At the HSE06 level, the point defect Fe_{Mn} in V3Mn2O8 (#12) (1 in 4) shows a density of states within about 0.4 eV of the Fermi level of 0.018 states/eV per atom, a net spin moment of the cell of 25 μB and a largest spin moment on one atom of 4.327 μB. According to r²SCAN, the point defect Ga_{Sb} in PtZr6Sb2 (#157) (1 in 12) has a density of states within about 0.4 eV of the Fermi level of 0.704 states/eV per atom. At the r2SCAN+D3(BJ) level, the point defect Pd_{Ag}^{×} (next to 2 Ag, 8 Pd and 2 Sn) in SnAg5Pd6 (#10) (24-atom cell) shows a density of states within about 0.4 eV of the Fermi level of 0.328 states/eV per atom. According to r²SCAN, Pt2Ag6Mn (#71) has a density of states within about 0.4 eV of the Fermi level of 0.262 states/eV per atom, a spin polarisation near the Fermi level of 1.35 % and a largest spin moment on one atom of 4.222 μB. At the TM level, the point defect Pb_{Al} in CsCl-type AlIr (3.12% Pb) shows a density of states within about 0.4 eV of the Fermi level of 0.401 states/eV per atom. At the PBEsol level, the point defect Mn_{Cu} in CuPtCoTi (#47) (1 in 8) shows a density of states within about 0.4 eV of the Fermi level of 0.485 states/eV per atom, a spin polarisation near the Fermi level of -28.10 %, a net spin moment of the cell of 2.808 μB and a largest spin moment on one atom of 2.091 μB. At the r2SCAN+D3(BJ) level, Pt substituting for Sn in A15 Nb3Sn (Pm-3n) (1 in 8) shows a density of states within about 0.4 eV of the Fermi level of 1.014 states/eV per atom. At the PBEsol level, the point defect P_{S} in PdAsS (#198) (1 in 8) shows a density of states within about 0.4 eV of the Fermi level of 0.427 states/eV per atom. According to r²SCAN, the point defect In_{Ge} (next to 1 Ge and 3 Sn) in Sn5Ge5Si2 (#6) (1 in 10) has a density of states within about 0.4 eV of the Fermi level of 0.150 states/eV per atom. At the HSE06 level, the point defect Re_{Mn} in RuMnNbTi (#99) (1 in 8) shows a density of states within about 0.4 eV of the Fermi level of 0.222 states/eV per atom. At the HSE06 level, a neutral Sb vacancy (site 3 of 4) in Zr3Pd4Sb4 (P1) (33-atom cell) shows a density of states within about 0.4 eV of the Fermi level of 0.267 states/eV per atom. According to HSE06+D3(BJ), the point defect Sb_{Ta} in 1T-TaS2 (1 in 9) has a density of states within about 0.4 eV of the Fermi level of 0.271 states/eV per atom. At the HSE06 level, the point defect S_{N} (site 4 of 4) in In5N4P (#8) (1 in 12) shows a density of states within about 0.4 eV of the Fermi level of 0.063 states/eV per atom. At the HSE06+D3(BJ) level, Hf5Se9Te (#156) shows a density of states within about 0.4 eV of the Fermi level of 0.118 states/eV per atom. According to PBEsol, the point defect N_{i}^{×} in CoMg (#227) (24-atom cell) has a density of states within about 0.4 eV of the Fermi level of 0.989 states/eV per atom, a spin polarisation near the Fermi level of -48.35 % and a largest spin moment on one atom of 1.472 μB. According to HSE06, the point defect Ta_{Ru}^{×} in Ru2W2NbTa3 (#25) (32-atom cell) has a density of states within about 0.4 eV of the Fermi level of 0.380 states/eV per atom.